Calculated properties

RuAg2Zn5 (Fmmm), neutral silver-site vacancy (VAg), 32 atoms per supercell; DFT (LDA); electronic density of states near the Fermi level (within about 0.4 eV) 0.357 states/eV per atom
CrFeIr2 (Pmm2), W substituting for Cr, 1 in 8; rev-vdW-DF2 (remark: doubtful); electronic density of states near the Fermi level (within about 0.4 eV) 1.029 states/eV per atom; near-E_F spin polarization -5.26 %; total spin magnetic moment of the cell 7.103 μB; largest on-site spin moment 2.072 μB
Ag4SnSe5 (I4/m), neutral silver-on-tin antisite (AgSn), 40 atoms per supercell; r2SCAN+SOC; electronic density of states near the Fermi level (within about 0.4 eV) 0.436 states/eV per atom
HfZr3N2 (P-3m1), neutral N vacancy (next to 6 Zr), 36-atom cell; r2SCAN+SOC; electronic density of states near the Fermi level (within about 0.4 eV) 0.657 states/eV per atom
MoNiP (Pnma); DFT-PBEsol; electronic density of states near the Fermi level (within about 0.4 eV) 0.753 states/eV per atom
Ti2Nb2C3 (P-1), neutral titanium-on-niobium antisite (TiNb), 28 atoms per supercell; DFT-PBEsol; electronic density of states near the Fermi level (within about 0.4 eV) 0.392 states/eV per atom
La3Y5S8 (R-3m), neutral hydrogen interstitial defect (H_{i}), 32 atoms per supercell; r2SCAN+rVV10; electronic density of states near the Fermi level (within about 0.4 eV) 0.448 states/eV per atom
AgAu3Cu2Sn2 (Pm), neutral Au-on-Cu antisite (next to 2 Ag, 3 Au, 2 Cu and 3 Sn), 32-atom cell; HSEsol; electronic density of states near the Fermi level (within about 0.4 eV) 0.278 states/eV per atom
Hf2NiSi2 (P4/mbm), neutral nickel-on-silicon antisite (NiSi), 30 atoms per supercell; DFT-r2SCAN; electronic density of states near the Fermi level (within about 0.4 eV) 0.377 states/eV per atom
ScPdP (P31m), Pt substituting for Pd, 1 in 9; DFT-HSE06 (remark: doubtful: the average over energy may be far from the value at the Fermi level itself, and can even change the other way); electronic density of states near the Fermi level (within about 0.4 eV) 0.117 states/eV per atom
Sr2ZnAl3 (Cm), Ca substituting for Sr (site 2 of 2), 1 in 8; r2SCAN+SOC; electronic density of states near the Fermi level (within about 0.4 eV) 0.402 states/eV per atom
CoPd (P3m1), cobalt-site iridium (IrCo) (site 3 of 3), 8.33% Ir substitution; DFT-HSE06 (remark: doubtful: the cell isn't fully relaxed); electronic density of states near the Fermi level (within about 0.4 eV) 0.322 states/eV per atom; near-E_F spin polarization -24.05 %; total spin magnetic moment of the cell 28.24 μB; largest on-site spin moment 2.467 μB
BaMgCu2 (R-3m), magnesium-site lead (PbMg), on 1 of 8 sublattice sites; optB88-vdW; electronic density of states near the Fermi level (within about 0.4 eV) 0.526 states/eV per atom
TiNbPd2Si2 (Pmn21); DFT-PBEsol (remark: doubtful: the average over energy may be far from the value at the Fermi level itself, and can even change the other way); electronic density of states near the Fermi level (within about 0.4 eV) 0.560 states/eV per atom
Ti4AuAg (P4/mmm); DFT-PBEsol; electronic density of states near the Fermi level (within about 0.4 eV) 0.778 states/eV per atom
Sc8P3Te3S (R-3m), neutral tellurium-on-scandium antisite (TeSc) (5-fold site), 30 atoms per supercell; DFT-PBEsol; electronic density of states near the Fermi level (within about 0.4 eV) 0.441 states/eV per atom